Computed values

Mg2ZnO3 [P-3m1], temperature: 300, grain: 20; Boltzmann equation in PET-MAD, on a structure that the potential relaxed and DFT didn't; average lattice thermal conductivity at 300 K for a grain size of 20 nm (BTE, machine-learning potential): 6.48 W/(m K)
YScO2S [P3m1], temperature: 300, grain: 20; Boltzmann equation in PET-MAD, on a structure that the potential relaxed and DFT didn't; average lattice thermal conductivity at 300 K for a grain size of 20 nm (BTE, machine-learning potential): 4.04 W/(m K)